{"formula": "Zr3TiC2Ga2", "sg": "P3m1, No. 156", "xc": "PBEsol", "remark": "without LO-TO splitting", "top zone-centre optical mode [cm-1]": 602}
{"formula": "Zr3Si5C8", "sg": "P3m1, No. 156", "xc": "SevenNet-l3i5 (machine-learned potential)", "remark": "without LO-TO splitting", "top zone-centre optical mode [cm-1]": 834}